First-principles data

Sn4Se3SC4N4F4 (Pm), under biaxial strain of -0.75% in the (001) plane by r2SCAN+rVV10 -> lattice constant a 7.624 Å, lattice constant b 4.269 Å, lattice constant c 12.33 Å, density 3.824 g/cm³, mean distance to the nearest neighbour 1.710 Å, shortest distance from F to its first shell of neighbours 2.219 Å
Hg2Pt2Ga (P4/mbm) by PBEsol -> density of states within about 0.2 eV of the Fermi level 0.358 states/eV per atom, energy relative to the Immm structure 46.82 meV/atom
Ba2Sc2O5 (P4/mmm), at 3 GPa by HLE16 (remark: doubtful) -> hole mass (harmonic mean over directions) 1.527 m_e
SrIr3Ga2 (P6/mmm) by LDA (remark: doubtful) -> density of states within about 0.2 eV of the Fermi level 0.535 states/eV per atom
Ge2Bi2Te5 (Cm) by r2SCAN -> volume 33.4 Å³/atom
TaFe4Au (F-43m) by HSE06 -> calculated band gap 0.00 eV
CdMg4Se3Te2 (Cm) by MACE-MPA-0 (machine-learned potential) -> formation energy -1.00 eV/atom
Cs4RbCuSb2 (R-3m), uniaxial [1-100] strain of +2% by HSE06 -> mean electron effective mass 0.20 m_e
Sr2Au10AlGa (P-4m2) by MVS -> density of states within about 0.4 eV of the Fermi level 0.327 states/eV per atom
CoAgSn6 (R-3) by LDA -> calculated band gap 0.00 eV
Hf2TiMoN2 (Amm2) by PBEsol+DMFT -> largest lasting moment of a d shell in the paramagnet 0.110 μB, largest instantaneous moment of a d shell 1.729 μB, mass enhancement of the quasiparticles 1.105
CoNiV2Sb4 (P-3m1), under biaxial strain of -1.5% in the (0001) plane by r2SCAN -> strain normal to the (0001) plane 1.599 %
Hf3VCo2Ge3 (Amm2) by r2SCAN -> density 11.04 g/cm³, mean distance to the nearest neighbour 2.533 Å, lattice constant a 3.678 Å, lattice constant b 11.23 Å, lattice constant c 6.721 Å, mean distance from the V site to its 12 nearest neighbours 2.804 Å
VW3Se7Te (P3m1) by PBEsol+SOC -> density of states within about 0.4 eV of the Fermi level 0.224 states/eV per atom, largest spin moment on one atom 0.754 μB, largest orbital moment on one atom, in size 0.012 μB
La2Ru2Al2C (C2/m) by PET-OMat-S (machine-learned potential) -> volume 20.3 Å³/atom
BaAl2Fe2O7 (P63/m), at 4.5 GPa by r2SCAN -> elastic constant C44 72.33 GPa, largest spin moment on one atom 4.062 μB, Poisson's ratio (Hill average) 0.310, longitudinal speed of sound in a polycrystal 7.563 km/s, transverse speed of sound in a polycrystal 3.967 km/s, elastic Debye temperature 573.1 K
Cd3Hg3SSe5 (P3m1) by PBEsol -> elastic constant C44 12.11 GPa, Poisson's ratio (Hill average) 0.376, longitudinal speed of sound in a polycrystal 3.260 km/s, transverse speed of sound in a polycrystal 1.455 km/s, elastic Debye temperature 160.8 K
Cd2ZnS2Te (P3m1), uniaxial [1-100] strain of -0.75% by HSE06 -> calculated smallest direct gap 0.491 eV
Cd4ZnSeTe4 (Cm) by PET-MAD-S 1.6 (machine-learned potential) -> bulk modulus 41 GPa
HgZnSSe (P63mc) by B3PW91 -> calculated smallest direct gap 1.449 eV
SrFeSb2O6 (R3) by AK13 (remark: doubtful) -> hole mass (harmonic mean over directions) 3.762 m_e
Fe3PtNi4 (C2/m) by PBEsol (remark: without LO-TO splitting) -> highest zone-center phonon frequency 273 cm-1
RhC6N6H3 (P-31m) by r2SCAN (remark: doubtful) -> mean electron effective mass 1.97 m_e
C4H12Br4FeAs (F-43m), at 1 gigapascals by HSE06+D3 -> lattice constant a 10.79 Å, density 2.700 g/cm³, mean distance to the nearest neighbour 1.408 Å, shortest distance from H to its first shell of neighbours 1.087 Å, longest distance from H to its first shell of neighbours 1.087 Å, change in volume -9.914 %